Task: estimate the CCSD(T)//ωB97X-D3(BJ) result for the gas-phase reaction SiH(CH$_{3}$)$_{3}$ + PH$_{3}$ → CH$_{3}$Si(CH$_{3}$)$_{2}$PH$_{2}$ + H$_{2}$ (remark: the same calculation in ωB97M-V missed its lab check on activation energies).
Answer: H(TS) − H(separated reactants) at 298 K on the singlet (S = 0) surface 258.5 kJ mol⁻¹

Q: What does r2SCAN+rVV10 give for the reaction Si-O + NH3 → Si-NH2 + H-O of one molecule with one Si-O bond in low-density amorphous SiO$_{2}$ (at one 1.63 Å bond picked for a low transition state and for a low product, with the attacked Si bonded to 4 O, and the leaving O to 2 Si at an angle of 160° to the bond, in the product) (remark: the glass is a bond-switching model)?
A: The Bader charge on the attacked Si atom is 3.23 e, the Bader charge of the leaving oxygen is -1.48 e, the Bader effective charge of the N atom originating from the molecule is -1.66 e and the Bader charge on the transferred H atom is 0.64 e.